Relaxed structures from a DFT study of these cases:
- tris(dimethylamino)silane adsorbed on a full inhibitor layer of butanethiol (bound by BuSH → C4H9S* + ½ H2; 5.7 per nm²) on bare Ru(0001)
- the reaction SiH(NMe2)3 → Si(NMe2)3* + H* (SiH(NMe2)3 = tris(dimethylamino)silane) at a full inhibitor layer of butanethiol (bound by BuSH → C4H9S* + ½ H2; 5.7 per nm²) on bare Ru(0001)
- the reaction [C4H9S]* + SiH(NMe2)3 → NMe2* + [C4H9S]SiH(NMe2)2 (SiH(NMe2)3 = tris(dimethylamino)silane) at a full inhibitor layer of butanethiol (bound by BuSH → C4H9S* + ½ H2; 5.7 per nm²) on bare Ru(0001)
- tris(dimethylamino)silane adsorbed on a full inhibitor layer of butanethiol (bound by BuSH → C4H9S* + ½ H2; 5.7 per nm²), less one molecule per cell, on bare Ru(0001)
- the reaction SiH(NMe2)3 → Si(NMe2)3* + H* (SiH(NMe2)3 = tris(dimethylamino)silane) at a full inhibitor layer of butanethiol (bound by BuSH → C4H9S* + ½ H2; 5.7 per nm²), less one molecule per cell, on bare Ru(0001)
- the reaction [C4H9S]* + SiH(NMe2)3 → NMe2* + [C4H9S]SiH(NMe2)2 (SiH(NMe2)3 = tris(dimethylamino)silane) at a full inhibitor layer of butanethiol (bound by BuSH → C4H9S* + ½ H2; 5.7 per nm²), less one molecule per cell, on bare Ru(0001)

They can include metastable forms and reference structures, such as a clean host or a free molecule. Learned potentials proposed many of the starting structures, and made any amorphous part.

A slab (C38H91N3Ru100S8Si), relaxed in r2SCAN+rVV10 with the first 50 atoms held:
241
Lattice="13.485 0 0 -6.7425 11.6784 0 0 0 32.5" pbc="T T F"
Ru 0 1.557 6
Ru 2.697 1.557 6
Ru 5.394 1.557 6
Ru 8.091 1.557 6
Ru 10.788 1.557 6
Ru -1.349 3.893 6
Ru 1.348 3.893 6
Ru 4.045 3.893 6
Ru 6.742 3.893 6
Ru 9.439 3.893 6
Ru -2.697 6.229 6
Ru 0 6.229 6
Ru 2.697 6.229 6
Ru 5.394 6.229 6
Ru 8.091 6.229 6
Ru -4.046 8.564 6
Ru -1.349 8.564 6
Ru 1.348 8.564 6
Ru 4.045 8.564 6
Ru 6.742 8.564 6
Ru -5.394 10.9 6
Ru -2.697 10.9 6
Ru 0 10.9 6
Ru 2.697 10.9 6
Ru 5.394 10.9 6
Ru 1.348 0.779 8.126
Ru 4.045 0.779 8.126
Ru 6.742 0.779 8.126
Ru 9.439 0.779 8.126
Ru 12.136 0.779 8.126
Ru 0 3.114 8.126
Ru 2.697 3.114 8.126
Ru 5.394 3.114 8.126
Ru 8.091 3.114 8.126
Ru 10.788 3.114 8.126
Ru -1.349 5.45 8.126
Ru 1.348 5.45 8.126
Ru 4.045 5.45 8.126
Ru 6.742 5.45 8.126
Ru 9.439 5.45 8.126
Ru -2.697 7.786 8.126
Ru 0 7.786 8.126
Ru 2.697 7.786 8.126
Ru 5.394 7.786 8.126
Ru 8.091 7.786 8.126
Ru -4.046 10.121 8.126
Ru -1.349 10.121 8.126
Ru 1.348 10.121 8.126
Ru 4.045 10.121 8.126
Ru 6.742 10.121 8.126
Ru 5.387 1.559 10.236
Ru 8.094 1.553 10.244
Ru 10.789 1.56 10.233
Ru -1.359 3.89 10.243
Ru 6.738 3.9 10.247
Ru -2.706 6.242 10.231
Ru -0.006 6.224 10.23
Ru -4.046 8.571 10.236
Ru 4.054 8.563 10.233
Ru -2.7 10.905 10.235
Ru 0.005 10.906 10.248
Ru 2.705 10.905 10.235
Ru 0.009 1.546 10.259
Ru 2.684 1.561 10.258
Ru 1.361 3.882 10.253
Ru 4.042 3.888 10.257
Ru 9.447 3.896 10.253
Ru 2.696 6.23 10.262
Ru 5.4 6.235 10.25
Ru 8.093 6.231 10.252
Ru -1.355 8.557 10.256
Ru 1.356 8.556 10.252
Ru 6.743 8.564 10.262
Ru -5.388 10.907 10.252
Ru 5.396 10.9 10.262
Ru 1.353 0.775 12.305
Ru 4.031 0.766 12.316
Ru 6.786 0.778 12.315
Ru 9.457 0.766 12.305
Ru 0.011 3.119 12.317
Ru 5.41 3.105 12.317
Ru 10.789 3.098 12.325
Ru 8.089 3.158 12.31
Ru -1.353 5.448 12.29
Ru 4.041 5.419 12.325
Ru 9.426 5.425 12.321
Ru 1.325 5.471 12.304
Ru 6.742 5.467 12.281
Ru -2.696 7.765 12.327
Ru 0.003 7.796 12.321
Ru 2.702 7.769 12.328
Ru 5.43 7.763 12.343
Ru 8.071 7.79 12.335
Ru -4.039 10.136 12.31
Ru -1.34 10.116 12.305
Ru 1.347 10.135 12.317
Ru 4.048 10.122 12.316
Ru 6.762 10.16 12.288
Ru 12.185 0.746 12.351
Ru 2.697 3.137 12.366
S 5.381 1.506 14.029
S 4.061 8.568 14.012
S 0.015 9.32 14.044
S 10.75 1.532 14.081
S -0.184 4.625 14.067
S -4.087 8.619 14.071
S 3.554 4.291 14.316
S 8.651 4.365 14.274
H 7.056 6.173 14.783
H -4.341 11.403 14.866
H -5.905 10.673 15.081
H 2.263 6.152 15.227
H 6.472 4.579 15.304
C 7.347 5.233 15.268
H 8.749 1.435 15.365
H -1.998 3.999 15.431
C 9.777 1.174 15.63
H 3.699 1.86 15.642
C 2.546 5.164 15.599
H 5.181 10.62 15.592
C -4.934 10.808 15.575
H 9.844 0.09 15.739
C 4.679 1.386 15.729
C -1.045 4.466 15.682
H 1.639 4.575 15.736
H -1.847 6.445 15.704
C -4.269 9.459 15.737
H 1.469 1.822 15.808
C 4.025 8.838 15.834
H 4.535 0.315 15.903
C 0.081 9.1 15.869
H 3.034 9.26 16.031
H -0.077 1.068 16.125
H 0.846 8.341 16.053
H -0.892 8.683 16.145
H -3.247 9.544 16.122
H -0.256 11.19 16.086
H 6.093 9.257 16.218
H -0.453 3.774 16.289
H 4.086 7.85 16.293
C 5.13 9.775 16.289
C -1.237 5.807 16.357
H -4.836 8.773 16.375
H 1.39 10.716 16.4
H -0.267 6.305 16.474
C 0.914 1.243 16.555
H 10.262 2.99 16.642
H 5.641 3.101 16.572
C 7.93 5.491 16.647
H 8.785 6.172 16.553
C 0.351 10.42 16.567
H 4.259 5.78 16.741
H 6.526 1.602 16.805
C 5.522 2.037 16.802
C 10.248 1.92 16.861
C 3.33 5.224 16.894
C -5.129 11.601 16.86
H 8.328 4.549 17.047
H 11.273 1.631 17.121
H 3.629 4.209 17.18
H 6.489 6.982 17.228
H 2.583 0.11 17.338
H 0.797 1.861 17.45
H -2.849 5.116 17.595
C 6.913 6.053 17.629
H -5.712 11.02 17.583
H 6.08 5.349 17.71
C -1.903 5.651 17.721
C 4.902 10.288 17.712
H 3.943 10.818 17.742
H 8.305 1.998 17.754
H 2.326 6.9 17.791
H -2.814 7.616 17.789
H 5.665 11.038 17.942
C 9.313 1.688 18.046
C 2.529 5.85 18.031
H 3.863 2.302 18.14
H 1.549 5.36 18.097
C 0.047 10.381 18.063
C 4.87 1.871 18.172
H -0.998 10.081 18.203
H 9.249 0.618 18.273
H 4.726 0.804 18.372
H -1.277 5.019 18.364
C -2.164 6.987 18.404
H 0.87 8.419 18.524
H 0.129 11.397 18.462
H -1.232 7.535 18.567
H 4.122 8.468 18.614
H 2.007 9.747 18.739
H 5.87 8.666 18.77
C 4.917 9.2 18.776
C 0.959 9.455 18.856
C 7.506 6.298 19.009
H 8.272 7.077 18.982
H 9.75 3.533 19.096
H 5.821 3.574 19.125
H -0.477 1.544 19.292
C 5.669 2.505 19.302
C 9.739 2.458 19.289
H 4.235 6.209 19.325
H -3.182 9.891 19.342
H 6.655 2.044 19.394
H 1.923 2.135 19.421
H 7.97 5.387 19.398
C 3.245 5.749 19.372
H -2.648 6.857 19.374
H 10.745 2.172 19.6
H -5.588 9.78 19.619
H 3.383 4.702 19.657
H 6.739 6.607 19.722
H 4.785 9.618 19.777
H 0.722 9.48 19.922
H 9.064 2.275 20.128
H -2.112 11.062 20.137
H 2.685 6.243 20.169
C -0.382 1.127 20.305
H 5.161 2.398 20.263
C -2.751 10.181 20.304
H 12.374 0.321 20.407
C 1.968 1.658 20.41
H 2.963 1.228 20.528
N 0.956 0.636 20.553
H -2.097 9.365 20.64
Si -5.44 10.653 20.816
H -0.657 1.924 21.012
H 1.846 2.452 21.161
H 7.077 8.137 21.275
N -3.797 10.445 21.264
N 6.905 10.102 21.968
H 5.554 8.487 22.105
C 6.634 8.687 22.106
H 4.006 0.129 22.502
C -3.301 10.863 22.556
H -0.129 0.268 22.908
H 7.047 8.279 23.039
H -2.629 10.105 22.979
H 5.242 10.828 23.042
C 6.339 10.899 23.033
H -4.13 11.005 23.253
H 6.693 10.568 24.02

A slab (C38H91N3Ru100S8Si), relaxed in r2SCAN+rVV10 with the first 50 atoms held:
241
Lattice="13.485 0 0 -6.7425 11.6784 0 0 0 32.5" pbc="T T F"
Ru 0 1.557 6
Ru 2.697 1.557 6
Ru 5.394 1.557 6
Ru 8.091 1.557 6
Ru 10.788 1.557 6
Ru -1.349 3.893 6
Ru 1.348 3.893 6
Ru 4.045 3.893 6
Ru 6.742 3.893 6
Ru 9.439 3.893 6
Ru -2.697 6.229 6
Ru 0 6.229 6
Ru 2.697 6.229 6
Ru 5.394 6.229 6
Ru 8.091 6.229 6
Ru -4.046 8.564 6
Ru -1.349 8.564 6
Ru 1.348 8.564 6
Ru 4.045 8.564 6
Ru 6.742 8.564 6
Ru -5.394 10.9 6
Ru -2.697 10.9 6
Ru 0 10.9 6
Ru 2.697 10.9 6
Ru 5.394 10.9 6
Ru 1.348 0.779 8.126
Ru 4.045 0.779 8.126
Ru 6.742 0.779 8.126
Ru 9.439 0.779 8.126
Ru 12.136 0.779 8.126
Ru 0 3.114 8.126
Ru 2.697 3.114 8.126
Ru 5.394 3.114 8.126
Ru 8.091 3.114 8.126
Ru 10.788 3.114 8.126
Ru -1.349 5.45 8.126
Ru 1.348 5.45 8.126
Ru 4.045 5.45 8.126
Ru 6.742 5.45 8.126
Ru 9.439 5.45 8.126
Ru -2.697 7.786 8.126
Ru 0 7.786 8.126
Ru 2.697 7.786 8.126
Ru 5.394 7.786 8.126
Ru 8.091 7.786 8.126
Ru -4.046 10.121 8.126
Ru -1.349 10.121 8.126
Ru 1.348 10.121 8.126
Ru 4.045 10.121 8.126
Ru 6.742 10.121 8.126
Ru 5.391 1.552 10.238
Ru 8.102 1.553 10.219
Ru 10.808 1.553 10.225
Ru 4.043 3.89 10.245
Ru 6.737 3.902 10.247
Ru -2.693 6.227 10.227
Ru -0.007 6.224 10.227
Ru 2.682 6.226 10.232
Ru 5.405 6.248 10.223
Ru 8.089 6.238 10.242
Ru -4.041 8.568 10.226
Ru -1.339 8.56 10.225
Ru 1.347 8.558 10.23
Ru 4.046 8.57 10.222
Ru 0.008 10.905 10.23
Ru 2.717 10.897 10.226
Ru -0.023 1.529 10.331
Ru 2.673 1.555 10.298
Ru -1.34 3.873 10.273
Ru 1.343 3.875 10.268
Ru 9.454 3.889 10.252
Ru 6.736 8.576 10.261
Ru -5.404 10.914 10.286
Ru -2.704 10.906 10.255
Ru 5.402 10.928 10.261
Ru 4.091 0.777 12.314
Ru 6.792 0.783 12.278
Ru 9.448 0.765 12.265
Ru 5.406 3.118 12.298
Ru 8.068 3.131 12.29
Ru 10.793 3.11 12.337
Ru 2.714 3.184 12.33
Ru 9.426 5.438 12.3
Ru -1.331 5.455 12.307
Ru 1.345 5.476 12.281
Ru 4.052 5.471 12.254
Ru 6.79 5.454 12.287
Ru -2.673 7.752 12.275
Ru 0.004 7.821 12.297
Ru 2.676 7.765 12.29
Ru 5.419 7.765 12.312
Ru 8.098 7.798 12.305
Ru -4.036 10.109 12.303
Ru -1.339 10.105 12.289
Ru 1.352 10.115 12.296
Ru 4.02 10.07 12.348
Ru 6.768 10.15 12.32
Ru -0.03 3.164 12.399
Ru 1.382 0.769 12.45
Ru 12.24 0.75 13.004
H 5.223 10.8 13.513
S 5.534 1.401 14.078
S 10.393 1.641 14.11
S -3.954 8.3 14.062
S 3.904 8.46 14.062
S 0.038 9.342 14.095
S 3.673 4.422 14.224
S 8.081 4.659 14.175
S -0.434 4.652 14.275
H 6.236 9.36 14.53
N 1.607 0.777 14.714
H -3.314 11.421 14.682
H 3.197 2.103 14.834
H 1.599 2.864 14.903
H 10.785 4.602 15.135
H -4.705 10.431 15.077
H 8.762 0.294 15.167
Si -0.146 0.562 15.155
C 2.186 2.005 15.214
H 5.903 4.99 15.177
H 6.85 6.477 15.187
C -4.261 11.401 15.225
C 6.883 5.409 15.419
H 1.713 5.181 15.47
H 1.116 7.763 15.526
H 7.632 8.994 15.511
C 6.62 9.401 15.55
H 2.589 9.823 15.466
C 9.522 0.946 15.602
C -1.732 4.401 15.595
C 2.793 5.243 15.631
H 3.086 6.292 15.568
H -3.42 6.579 15.629
H -0.637 7.662 15.623
C 3.557 9.353 15.643
H -1.519 11.283 15.6
C 5.739 0.56 15.716
C 0.205 8.353 15.657
H 4.317 10.133 15.69
H 6.804 0.349 15.808
H -1.679 3.34 15.844
C -3.938 7.528 15.755
H 8.505 7.314 15.977
H 10.272 0.325 16.079
H 8.03 2.387 16.132
N 6.605 10.731 16.085
H 6.024 8.708 16.158
H 2.242 1.949 16.303
H -4.06 11.561 16.293
H 0.639 3.384 16.516
N -0.495 1.584 16.594
H 4.218 1.76 16.619
C 8.929 1.946 16.57
H -1.681 6.316 16.589
H -3.534 9.466 16.612
H 9.621 2.776 16.74
C -1.473 5.271 16.817
H 4.375 7.739 16.811
C -3.341 8.415 16.839
C 5.193 1.357 16.883
C 7.282 5.126 16.855
H -2.255 8.315 16.858
C 3.581 8.491 16.887
C 0.217 9.203 16.916
H -0.661 9.851 16.926
H 1.085 9.871 16.907
H 2.952 3.557 16.966
C 3.214 4.615 16.953
H 4.305 4.645 17.043
H 8.366 5.228 16.97
H 2.646 7.938 16.968
H 5.831 2.225 17.077
H 7.05 4.087 17.099
H -0.413 5.237 17.081
C 0.237 2.667 17.223
H 11.624 0.144 17.322
H -5.322 10.095 17.343
C 7.254 10.699 17.389
C 12.06 1.097 17.601
H 6.826 7.09 17.605
H 0.794 0.013 17.733
H 7.884 0.45 17.713
H 5.502 5.967 17.744
H 11.258 1.82 17.774
C 8.613 1.245 17.895
H 1.063 2.301 17.86
H -0.431 3.209 17.892
H 10.128 5.133 17.86
C 6.587 6.051 17.853
H -2.224 11.259 17.877
C -2.316 4.837 18.02
H 4.739 9.883 18.014
C 5.041 0.507 18.141
H 11.148 3.746 18.069
H 1.481 5.25 18.055
H 8.467 8.146 18.146
C 3.806 9.33 18.141
H 9.516 0.737 18.246
C 2.572 5.293 18.158
H 2.836 6.35 18.155
H 1.034 7.635 18.162
H -0.696 7.775 18.231
C -3.928 8.085 18.211
C 0.223 8.367 18.193
H 3.019 10.088 18.217
H 6.613 10.24 18.157
H 6.023 0.203 18.512
H -3.703 7.048 18.462
H 12.563 0.946 18.569
H 7.153 2.621 18.734
H 3.258 1.46 18.908
C 8.112 2.171 18.992
H -3.74 10.038 19.134
C 4.272 1.222 19.241
H 8.819 2.987 19.169
C 6.978 5.753 19.295
C -3.449 9.002 19.325
C -1.812 5.369 19.355
H 8.063 5.791 19.423
H -1.818 6.459 19.394
H 4.653 7.749 19.354
C 3.879 8.517 19.426
H -2.363 8.977 19.424
H 4.756 2.162 19.515
C 2.985 4.686 19.49
H -0.783 5.042 19.537
C 0.34 9.212 19.456
H 1.265 9.792 19.46
H -0.487 9.92 19.538
H 2.668 3.645 19.569
H 4.072 4.712 19.61
H 6.649 4.755 19.593
H 2.935 8.013 19.642
H 7.979 1.631 19.933
H 6.536 6.471 19.989
H 4.193 0.609 20.142
H -2.428 5.007 20.182
H 2.547 5.234 20.328
H -3.878 8.709 20.286
H 4.116 9.153 20.281
H 0.334 8.588 20.353

A slab (C38H91N3Ru100S8Si), relaxed in r2SCAN+rVV10 with the first 50 atoms held:
241
Lattice="13.485 0 0 -6.7425 11.6784 0 0 0 32.5" pbc="T T F"
Ru 0 1.557 6
Ru 2.697 1.557 6
Ru 5.394 1.557 6
Ru 8.091 1.557 6
Ru 10.788 1.557 6
Ru -1.349 3.893 6
Ru 1.348 3.893 6
Ru 4.045 3.893 6
Ru 6.742 3.893 6
Ru 9.439 3.893 6
Ru -2.697 6.229 6
Ru 0 6.229 6
Ru 2.697 6.229 6
Ru 5.394 6.229 6
Ru 8.091 6.229 6
Ru -4.046 8.564 6
Ru -1.349 8.564 6
Ru 1.348 8.564 6
Ru 4.045 8.564 6
Ru 6.742 8.564 6
Ru -5.394 10.9 6
Ru -2.697 10.9 6
Ru 0 10.9 6
Ru 2.697 10.9 6
Ru 5.394 10.9 6
Ru 1.348 0.779 8.126
Ru 4.045 0.779 8.126
Ru 6.742 0.779 8.126
Ru 9.439 0.779 8.126
Ru 12.136 0.779 8.126
Ru 0 3.114 8.126
Ru 2.697 3.114 8.126
Ru 5.394 3.114 8.126
Ru 8.091 3.114 8.126
Ru 10.788 3.114 8.126
Ru -1.349 5.45 8.126
Ru 1.348 5.45 8.126
Ru 4.045 5.45 8.126
Ru 6.742 5.45 8.126
Ru 9.439 5.45 8.126
Ru -2.697 7.786 8.126
Ru 0 7.786 8.126
Ru 2.697 7.786 8.126
Ru 5.394 7.786 8.126
Ru 8.091 7.786 8.126
Ru -4.046 10.121 8.126
Ru -1.349 10.121 8.126
Ru 1.348 10.121 8.126
Ru 4.045 10.121 8.126
Ru 6.742 10.121 8.126
Ru 5.386 1.554 10.234
Ru 8.096 1.555 10.214
Ru 10.802 1.551 10.223
Ru 6.74 3.9 10.244
Ru -2.695 6.233 10.219
Ru -0.009 6.227 10.225
Ru 2.689 6.23 10.227
Ru 5.405 6.245 10.237
Ru 8.098 6.238 10.244
Ru -4.042 8.568 10.223
Ru -1.342 8.56 10.231
Ru 1.345 8.556 10.231
Ru 4.049 8.571 10.225
Ru 0.006 10.909 10.228
Ru 2.715 10.898 10.228
Ru -0.019 1.519 10.322
Ru 2.67 1.562 10.31
Ru -1.348 3.869 10.264
Ru 1.352 3.879 10.263
Ru 4.039 3.891 10.251
Ru 9.453 3.892 10.251
Ru 6.737 8.574 10.261
Ru -5.4 10.913 10.286
Ru -2.709 10.907 10.253
Ru 5.399 10.928 10.259
Ru 4.079 0.77 12.315
Ru 6.79 0.786 12.276
Ru 9.435 0.769 12.267
Ru 5.414 3.12 12.298
Ru 10.796 3.108 12.338
Ru 2.723 3.193 12.345
Ru 8.084 3.153 12.29
Ru -1.326 5.443 12.281
Ru 9.428 5.419 12.311
Ru 1.309 5.495 12.298
Ru 4.049 5.463 12.266
Ru 6.762 5.472 12.268
Ru -2.676 7.745 12.285
Ru -0.002 7.827 12.311
Ru 2.685 7.775 12.288
Ru 5.417 7.77 12.318
Ru 8.098 7.788 12.308
Ru -4.036 10.105 12.306
Ru -1.346 10.112 12.287
Ru 1.349 10.123 12.294
Ru 4.018 10.077 12.345
Ru 6.766 10.146 12.314
Ru -0.025 3.136 12.355
Ru 1.377 0.755 12.457
Ru 12.219 0.776 12.979
H 5.278 10.795 13.471
S 5.517 1.436 14.044
S 10.371 1.614 14.12
S -0.039 4.698 14.133
S -3.963 8.288 14.077
S 3.889 8.482 14.08
S -0.01 9.37 14.088
S 8.474 4.446 14.263
S 3.746 4.467 14.286
H 6.856 9.472 14.387
N 1.574 0.764 14.749
H 3.134 2.121 14.72
H -3.329 11.446 14.838
H 1.526 2.862 14.894
H 6.148 4.722 14.925
H 6.979 6.278 14.901
Si -0.19 0.603 15.138
H -1.66 6.175 15.112
H -4.721 10.419 15.064
H 8.817 0.211 15.229
C 2.156 2.027 15.177
C 7.075 5.229 15.207
H 2.056 5.88 15.342
C -4.319 11.391 15.293
H -2.083 4.488 15.367
C -1.267 5.211 15.436
H 2.46 9.828 15.388
C 6.69 9.459 15.473
C 9.522 0.928 15.649
C 3.029 5.491 15.648
C 3.447 9.423 15.615
H 4.176 10.233 15.632
H -1.566 11.413 15.641
C 5.705 0.684 15.721
H 3.725 6.329 15.718
H -3.565 6.55 15.696
H -0.84 7.819 15.683
H 0.928 7.908 15.713
C 0.01 8.5 15.727
H 5.918 8.706 15.661
H 6.765 0.462 15.829
C -4.081 7.508 15.764
H 8.346 7.301 15.89
H 7.615 9.094 15.925
N 6.35 10.747 16.007
H 7.904 2.256 16.099
H 11.306 2.598 16.142
H 10.306 0.384 16.173
H 2.298 2.044 16.257
H -4.217 11.498 16.385
N -0.336 1.706 16.527
H 4.214 1.979 16.545
C 8.836 1.926 16.562
H 9.432 2.832 16.686
C 7.292 5.092 16.708
H -3.786 9.43 16.713
C 5.159 1.536 16.849
C -0.635 5.259 16.809
H 0.106 6.062 16.845
H 2.158 3.978 16.889
H 2.702 7.894 16.931
C -3.578 8.376 16.908
C 3.474 8.663 16.922
C -0.077 9.415 16.934
H -1.037 9.935 16.927
H 0.692 10.19 16.864
C 11.892 2.236 16.979
H 5.834 2.375 17.044
H 7.133 4.051 16.996
H -0.084 4.332 16.982
C 2.963 4.711 16.956
H 8.328 5.326 16.978
H 4.429 8.137 17.033
H -2.491 8.298 16.99
H 3.889 4.14 17.089
H 5.319 5.806 17.11
H 6.552 7.03 17.267
H 11.3 1.501 17.55
C 6.33 5.98 17.486
C 6.383 10.627 17.453
H 1.38 0.963 17.557
C 0.562 1.67 17.675
H -1.428 3.069 17.66
H 5.918 9.679 17.744
H 7.858 0.478 17.826
H -2.52 4.799 17.754
H -2.093 6.483 17.797
C 8.582 1.292 17.932
H 0.994 2.661 17.868
C -1.675 5.481 17.905
H -6.076 10.604 17.857
H 5.838 11.426 17.946
H -2.436 11.54 17.884
H 1.824 6.173 18.045
H 3.941 10.467 17.988
C 4.938 0.727 18.124
H 8.17 8.188 18.145
C 3.278 9.609 18.106
H 2.269 10.017 18.076
C 2.737 5.588 18.185
C -4.242 7.991 18.23
C 0.062 8.65 18.248
H 9.507 0.819 18.277
H 3.551 6.311 18.269
H -0.72 7.889 18.295
H 1.009 8.105 18.253
H 9.34 6.913 18.395
H 5.887 0.318 18.477
H 0.027 1.381 18.591
H 7.148 2.713 18.743
H 3.32 1.936 18.908
C 8.11 2.27 18.998
C 6.369 5.738 18.988
H 8.826 3.089 19.117
C 4.284 1.536 19.233
H 6.056 4.718 19.225
C -1.114 5.306 19.31
H -3.722 9.827 19.26
H 1.831 4.067 19.447
H 7.379 5.872 19.384
C -3.677 8.745 19.423
H 4.911 2.384 19.52
H -0.761 4.283 19.465
C 2.635 4.806 19.486
H -0.263 5.971 19.481
H 5.705 6.419 19.525
H 4.555 8.576 19.518
C 3.532 8.96 19.459
C -0.027 9.527 19.492
H 0.744 10.301 19.496
H 2.856 8.121 19.637
H -2.632 8.479 19.596
H -0.995 10.026 19.554
H 3.564 4.275 19.697
H 8 1.775 19.965
H 4.116 0.932 20.127
H -1.867 5.52 20.072
H 2.433 5.47 20.33
H -4.233 8.523 20.336
H 3.397 9.675 20.273
H 0.1 8.93 20.398

A slab (C32H72Ru100S8), relaxed in r2SCAN+rVV10 with the first 50 atoms held:
212
Lattice="13.485 0 0 -6.7425 11.6784 0 0 0 27.5" pbc="T T F"
Ru 0 1.557 6
Ru 2.697 1.557 6
Ru 5.394 1.557 6
Ru 8.091 1.557 6
Ru 10.788 1.557 6
Ru -1.349 3.893 6
Ru 1.348 3.893 6
Ru 4.045 3.893 6
Ru 6.742 3.893 6
Ru 9.439 3.893 6
Ru -2.697 6.229 6
Ru 0 6.229 6
Ru 2.697 6.229 6
Ru 5.394 6.229 6
Ru 8.091 6.229 6
Ru -4.046 8.564 6
Ru -1.349 8.564 6
Ru 1.348 8.564 6
Ru 4.045 8.564 6
Ru 6.742 8.564 6
Ru -5.394 10.9 6
Ru -2.697 10.9 6
Ru 0 10.9 6
Ru 2.697 10.9 6
Ru 5.394 10.9 6
Ru 1.348 0.779 8.126
Ru 4.045 0.779 8.126
Ru 6.742 0.779 8.126
Ru 9.439 0.779 8.126
Ru 12.136 0.779 8.126
Ru 0 3.114 8.126
Ru 2.697 3.114 8.126
Ru 5.394 3.114 8.126
Ru 8.091 3.114 8.126
Ru 10.788 3.114 8.126
Ru -1.349 5.45 8.126
Ru 1.348 5.45 8.126
Ru 4.045 5.45 8.126
Ru 6.742 5.45 8.126
Ru 9.439 5.45 8.126
Ru -2.697 7.786 8.126
Ru 0 7.786 8.126
Ru 2.697 7.786 8.126
Ru 5.394 7.786 8.126
Ru 8.091 7.786 8.126
Ru -4.046 10.121 8.126
Ru -1.349 10.121 8.126
Ru 1.348 10.121 8.126
Ru 4.045 10.121 8.126
Ru 6.742 10.121 8.126
Ru 5.389 1.56 10.241
Ru 8.101 1.551 10.242
Ru 10.791 1.562 10.228
Ru -2.701 6.238 10.238
Ru -0.004 6.226 10.236
Ru 5.4 6.232 10.239
Ru 8.093 6.228 10.246
Ru -4.046 8.572 10.23
Ru 4.052 8.564 10.235
Ru 0.009 10.897 10.233
Ru 2.7 10.913 10.239
Ru 5.395 10.898 10.243
Ru 0.015 1.548 10.254
Ru 2.686 1.566 10.278
Ru -1.36 3.888 10.253
Ru 1.356 3.891 10.262
Ru 4.035 3.894 10.255
Ru 6.731 3.893 10.253
Ru 9.443 3.898 10.25
Ru 2.701 6.232 10.264
Ru -1.357 8.555 10.255
Ru 1.358 8.561 10.259
Ru 6.743 8.564 10.251
Ru -5.39 10.912 10.259
Ru -2.703 10.906 10.268
Ru 1.341 0.771 12.315
Ru 4.013 0.761 12.337
Ru 6.768 0.777 12.275
Ru 9.428 0.752 12.33
Ru 12.179 0.751 12.332
Ru -0.009 3.124 12.328
Ru 5.409 3.097 12.326
Ru 10.795 3.103 12.317
Ru 8.085 3.152 12.309
Ru -1.33 5.443 12.287
Ru 4.05 5.425 12.315
Ru 9.417 5.426 12.328
Ru 1.301 5.488 12.317
Ru 6.744 5.473 12.277
Ru -2.695 7.759 12.325
Ru 0.003 7.816 12.323
Ru 2.701 7.771 12.328
Ru 5.422 7.78 12.338
Ru 8.066 7.776 12.32
Ru -1.352 10.12 12.3
Ru 1.333 10.12 12.317
Ru 4.047 10.098 12.294
Ru -4.064 10.162 12.348
Ru 6.741 10.165 12.282
Ru 2.685 3.147 12.373
S 5.518 1.473 14.026
S 10.864 1.542 14.034
S -4.079 8.567 13.999
S 4.18 8.631 14.091
S 0.106 9.294 14.126
S -0.01 4.628 14.178
S 3.659 4.27 14.289
S 8.589 4.368 14.283
H 7.017 6.113 15.015
H -1.612 6.248 15.033
H 6.309 4.49 15.115
H -2.222 4.599 15.161
H 5.502 10.284 15.157
C 7.209 5.077 15.318
C -1.352 5.233 15.346
H 2.118 5.904 15.253
H 1.716 8.113 15.423
H 7.201 2.003 15.593
C 2.968 5.336 15.631
C 4.771 9.582 15.569
H 6.693 0.307 15.712
C 6.334 1.337 15.666
C 0.802 8.639 15.711
C 11.471 1.584 15.782
H -1.17 2.28 15.75
H 3.785 6.035 15.842
C -4.289 8.64 15.823
H 3.903 10.148 15.922
H 11.859 0.585 15.986
H -5.199 9.225 15.982
H 9.018 7.608 16.141
H 0.076 7.91 16.083
H -2.909 10.255 16.129
H 6.218 8.159 16.235
H -2.198 8.661 16.289
H 1.708 10.5 16.255
H 10.043 2.994 16.538
C -3.093 9.249 16.525
H 5.008 2.688 16.648
H 9.546 1.321 16.704
H 1.68 3.971 16.664
C 5.374 8.721 16.653
C 1.074 9.734 16.719
H 4.56 1.005 16.831
C 5.418 1.689 16.816
C 10.411 1.993 16.785
C 7.61 4.975 16.783
C -0.908 5.194 16.793
C 2.608 4.519 16.858
H -0.016 5.815 16.926
H 3.373 3.758 17.041
H 7.984 3.964 16.98
H 8.45 5.651 16.985
H 4.646 7.977 16.997
H 0.135 10.227 16.991
H -0.619 4.175 17.074
H -2.337 6.686 17.364
H 6.065 6.275 17.523
H 6.56 10.318 17.472
H 5.644 4.581 17.553
H -2.897 5.045 17.592
C 6.464 5.281 17.741
C -2.022 5.694 17.708
H 2.68 8.69 17.696
C 5.838 9.574 17.831
H 1.785 6.216 17.901
C 1.749 9.195 17.977
C -3.313 9.295 18.036
H 6.991 2.349 18.114
C 2.466 5.383 18.108
C 6.154 1.645 18.15
C 10.958 1.963 18.211
H 4.984 10.143 18.216
H 6.605 0.656 18.286
H 11.844 2.604 18.271
H 3.437 5.843 18.335
H -4.151 9.966 18.256
H 11.306 0.949 18.442
H -3.622 8.302 18.386
H 1.115 8.423 18.428
H -1.746 10.725 18.469
H 7.317 8.185 18.588
H -1.248 9.041 18.635
H 2.64 11.082 18.557
C -2.074 9.737 18.799
C 6.456 8.751 18.951
C 2.036 10.285 18.999
H 9.599 3.429 19.051
H 0.992 4.148 19.101
H 9.053 1.761 19.233
C 9.935 2.408 19.248
H 4.834 2.979 19.227
C 6.892 5.206 19.201
C -1.619 5.764 19.174
C 5.252 1.975 19.33
C 1.967 4.595 19.31
H -0.745 6.407 19.31
H 4.416 1.274 19.393
H 7.701 5.911 19.408
H 5.736 8.033 19.351
H 1.109 10.737 19.361
H 7.251 4.207 19.456
H 2.652 3.78 19.557
H -1.361 4.775 19.561
H -2.428 6.161 19.791
H 6.794 9.382 19.775
H 6.066 5.443 19.875
H -2.259 9.788 19.874
H 2.576 9.895 19.864
H 1.862 5.225 20.196
H 5.795 1.938 20.277
H 10.352 2.383 20.256
